First-principles data

transition-state theory on RPBE with r²SCAN+rVV10's prefactor run on isolated W adatom on 1 ML pseudomorphic Ag/W(110) (remark: not checked against measurements; the clean slab's structure differs between functionals; the added element's arrangement is assumed) finished: surface-diffusion hop rate per path, lowest-barrier direction, 25 °C = 7.6e+07 s⁻¹, surface-diffusion hop rate per path, lowest-barrier direction, 100 °C = 5.6e+08 s⁻¹, surface-diffusion hop rate per path, lowest-barrier direction, 250 °C = 5.6e+09 s⁻¹, surface-diffusion hop rate per path, lowest-barrier direction, 400 °C = 2e+10 s⁻¹
transition-state theory on r²SCAN+rVV10 with PBEsol's prefactor run on single Ni adatom on a pseudomorphic Ni monolayer on Ru(0001) (remark: not checked against measurements; it's partly embedded in the top layer; the added element's arrangement is assumed) finished: surface-diffusion hop rate per path, lowest-barrier direction, 25 °C = 3.4e+07 s⁻¹, surface-diffusion hop rate per path, lowest-barrier direction, 100 °C = 3.8e+08 s⁻¹, surface-diffusion hop rate per path, lowest-barrier direction, 250 °C = 6.1e+09 s⁻¹, surface-diffusion hop rate per path, lowest-barrier direction, 400 °C = 2.8e+10 s⁻¹
transition-state theory on r²SCAN+rVV10 run on single Ir adatom on the Mo(110) surface (remark: this method missed its lab check on barriers) finished: surface-diffusion hop rate per path, lowest-barrier direction, 25 °C = 0.046 s⁻¹, surface-diffusion hop rate per path, lowest-barrier direction, 100 °C = 23 s⁻¹, surface-diffusion hop rate per path, lowest-barrier direction, 250 °C = 27000 s⁻¹, surface-diffusion hop rate per path, lowest-barrier direction, 400 °C = 1.4e+06 s⁻¹
transition-state theory on r²SCAN+rVV10 run on single hydrogen adatom on a bare AlN(10-10) surface (remark: this method missed its lab check on barriers) finished: surface-diffusion hop rate per path, lowest-barrier direction, 25 °C = 2.9e-11 s⁻¹, surface-diffusion hop rate per path, lowest-barrier direction, 100 °C = 1.8e-06 s⁻¹, surface-diffusion hop rate per path, lowest-barrier direction, 250 °C = 0.55 s⁻¹, surface-diffusion hop rate per path, lowest-barrier direction, 400 °C = 650 s⁻¹
transition-state theory on PBEsol with r²SCAN+rVV10's prefactor run on lone Cu adatom on Cu(100) precovered with 0.25 ML of O (remark: not checked against measurements; the added element's arrangement is assumed) finished: surface-diffusion hop rate per path, lowest-barrier direction, 25 °C = 0.23 s⁻¹, surface-diffusion hop rate per path, lowest-barrier direction, 100 °C = 100 s⁻¹, surface-diffusion hop rate per path, lowest-barrier direction, 250 °C = 110000 s⁻¹, surface-diffusion hop rate per path, lowest-barrier direction, 400 °C = 5.4e+06 s⁻¹
transition-state theory on PBEsol run on single Si adatom on Si(111), with one H on each top Si atom (remark: the same calculation in r2SCAN+rVV10 missed its lab check on barriers; it has partly or wholly broken a bond of the surface; the prefactor is assumed, and may be tenfold off) finished: surface-diffusion hop rate per path, lowest-barrier direction, 25 °C = 0.00035 s⁻¹, surface-diffusion hop rate per path, lowest-barrier direction, 100 °C = 0.82 s⁻¹, surface-diffusion hop rate per path, lowest-barrier direction, 250 °C = 6000 s⁻¹, surface-diffusion hop rate per path, lowest-barrier direction, 400 °C = 900000 s⁻¹
transition-state theory on PBEsol with r²SCAN+rVV10's prefactor run on single Cu adatom on the Ir(111) surface (remark: the same calculation in r2SCAN+rVV10 missed its lab check on barriers) finished: surface-diffusion hop rate per path, lowest-barrier direction, 25 °C = 4.3e+09 s⁻¹, surface-diffusion hop rate per path, lowest-barrier direction, 100 °C = 1.5e+10 s⁻¹, surface-diffusion hop rate per path, lowest-barrier direction, 250 °C = 6.3e+10 s⁻¹
transition-state theory on r²SCAN+rVV10 with RPBE's prefactor run on single In adatom on the Co(0001) surface (remark: this method missed its lab check on barriers; only a scale, as the barrier is under 3 kT) finished: surface-diffusion hop rate per path, lowest-barrier direction, 25 °C = 6.2e+10 s⁻¹, surface-diffusion hop rate per path, lowest-barrier direction, 100 °C = 9.9e+10 s⁻¹, surface-diffusion hop rate per path, lowest-barrier direction, 250 °C = 1.7e+11 s⁻¹, surface-diffusion hop rate per path, lowest-barrier direction, 400 °C = 2.3e+11 s⁻¹
transition-state theory on r²SCAN+rVV10 with PBEsol's prefactor run on a single Mo adatom on two layers of pseudomorphic Cu on Rh(111) (remark: not checked against measurements; the adatom is metastable, as it's lower once it enters or rearranges the surface; the program warned about an electronic state; functionals disagree on its spin; the slab's magnetism may be an artefact; the added element's arrangement is assumed; only a scale, as the barrier is under 3 kT) finished: surface-diffusion hop rate per path, lowest-barrier direction, 25 °C = 4.9e+12 s⁻¹, surface-diffusion hop rate per path, lowest-barrier direction, 100 °C = 5.2e+12 s⁻¹, surface-diffusion hop rate per path, lowest-barrier direction, 250 °C = 5.7e+12 s⁻¹, surface-diffusion hop rate per path, lowest-barrier direction, 400 °C = 6e+12 s⁻¹
transition-state theory on rev-vdW-DF2 run on a single Ag adatom on bare TiN(111), ending in Ti (remark: the same calculation in r2SCAN+rVV10 missed its lab check on barriers; the program warned about an electronic state) finished: surface-diffusion hop rate per path, lowest-barrier direction, 25 °C = 4.4e+10 s⁻¹
transition-state theory on rev-vdW-DF2 with r²SCAN+rVV10's prefactor run on single Mo adatom on monolayer MoS2 under 3% of biaxial tension (remark: the same calculation in r2SCAN+rVV10 missed its lab check on barriers; assumes that the spin changes freely along the path) finished: surface-diffusion hop rate per path, lowest-barrier direction, 25 °C = 6.9e-21 s⁻¹, surface-diffusion hop rate per path, lowest-barrier direction, 100 °C = 4.5e-14 s⁻¹, surface-diffusion hop rate per path, lowest-barrier direction, 250 °C = 2.6e-06 s⁻¹, surface-diffusion hop rate per path, lowest-barrier direction, 400 °C = 0.054 s⁻¹
transition-state theory on r²SCAN+rVV10 run on a single Mo adatom on Ta(110) under 1.5% of biaxial tension (remark: not checked against measurements) finished: surface-diffusion hop rate per path, lowest-barrier direction, 25 °C = 12 s⁻¹, surface-diffusion hop rate per path, lowest-barrier direction, 100 °C = 2300 s⁻¹, surface-diffusion hop rate per path, lowest-barrier direction, 250 °C = 930000 s⁻¹, surface-diffusion hop rate per path, lowest-barrier direction, 400 °C = 2.6e+07 s⁻¹